Calculated properties

Formula	Space group	Case	Functional	Remark	Result
SnSb2Te4	R-3m, #166	Lu incorporated on the Sb sublattice, sublattice concentration 1/8	r²SCAN+rVV10	-	a-axis lattice constant 4.332 Å; lattice constant c 42.27 Å; mean dopant-site bond length (CN = 6) 3.038 Å; volume change per atom 0.405 %
Co3Cu3S8	R-3m	neutral S vacancy (next to 2 Co and 2 Cu), 28-atom cell, from the pure elements	PET-OMat-S (machine-learned potential)	-	energy of formation 1.19 eV
Sr2CuGe2	C2/m, #12	(010) surface, 8.7-Å-thick slab	HSE06	doubtful: it includes the strain energy of another functional's geometry	surface energy γ 0.82 J/m2
CdHgZn3Te5	R3m, #160	(11-20) surface, 4.4-Å-thick slab	HISS	-	calculated VBM–CBM gap 3.01 eV
Ti2TaFe	P4/mmm, #123	neutral Ta antisite on the Fe site, periodic cell with 32 atoms	r²SCAN+rVV10	-	DOS near E_F (about ±0.4 eV) 0.852 states/eV per atom
MnIr5	-	slab cut parallel to the (010) plane, slab thickness of about 11 Å	PBEsol+DMFT	-	max. long-lived d moment (PM state) 1.875 Bohr magnetons; max. d-shell μ_inst 2.652 Bohr magnetons
HfTa2NbN4	P3m1	(11-20) surface, 6.0 Å film	mBEEF	-	DOS near E_F (about ±0.2 eV) 0.519 states/eV per atom
Hf3CP	Cmcm, #63	-	r2SCAN	-	DOS near E_F (about ±0.4 eV) 0.343 states/eV per atom